First-principles data

With SCAN, we obtain for Ga1 Sb1 (P4/mmm) a density of states within about 0.2 eV of the Fermi level of 0.524 states/eV per atom.
With TPSS, we obtain for C1 Ge5 Si2 (P3m1) (ε_[11-20] = +3%, uniaxial) a density of states within about 0.2 eV of the Fermi level of 0.074 states/eV per atom.
With rev-vdW-DF2, we obtain for Ge2 Pb1 Si1 (Pmm2) (ε_[100] = +4.5%, uniaxial) (remark: doubtful) a density of states within about 0.2 eV of the Fermi level of 0.125 states/eV per atom.
With revPBE, we obtain for Ba2BiTaO6 (P4/mmm) a density of states within about 0.2 eV of the Fermi level of 0.092 states/eV per atom.